oxygen-vacancy–hydrogen complex near the interface of m-HfO₂(001) grown on a-SiO₂, distance to interface 1 = 2.5 Å, in m-HfO₂; HSE06 (remark: one site in one model; the passivant doesn't stay bonded at the defect; its depth differs with its charge; this method missed its lab check); isotropic Hf-177 hyperfine coupling of the atom with the most spin (charge state +2) 223.7 MHz